When C2NbSc (11-20) (P63/mmc) (4.8 Å thick layer) is calculated with BLYP (remark: doubtful: it includes the strain energy of another functional's geometry), the γ_surf is 2.51 J/m^2.